DFT results

| Formula | Space group | System | Method | Calculated E_gap [eV] |
|---|---|---|---|---|
| Al4AgNi7Ti4 | #215 | - | hybrid DFT (HSE06) | 0.00 |
| AlHg2KS4 | #23 | - | HSEsol+SOC | 2.61 |
| Sn2CaS3 | #139 | - | DFT (LDA) | 0.23 |
| Sn5Mg2 | #127 | (101) slab, 7.7 Å thick film | hybrid DFT (HSE06) | 0.00 |